DFT results

According to BEEF-vdW, Hf₂Zr₂O in No. 123 has a formation energy of -1.08 eV per atom.
According to mBEEF, V₂Cu₅Pd in No. 115 has a formation energy of 0.07 eV per atom.
At the DFT (LDA) level, Mo₅Ag₃ in No. 12 (remark: doubtful: it includes the strain energy of another functional's geometry) shows a formation energy of 0.51 eV per atom.
According to DFT-PBEsol, MgCdSSe in No. 160 has a formation energy of -0.95 eV per atom.
At the DFT (LDA) level, AsSeI in C2/m (remark: doubtful: it includes the strain energy of another functional's geometry) shows a formation energy of -0.32 eV per atom.
According to optPBE-vdW, ordered CaAl₁.₅Ga₂.₅ in No. 6 has a formation energy of -0.35 eV per atom.
At the DFT-PBEsol level, Mg₃RuPd₂Sn₃ in No. 189 shows a formation energy of -0.46 eV per atom.
According to vdW-DF2, Ti₂NbMoSi₄ in No. 47 has a formation energy of -0.11 eV per atom.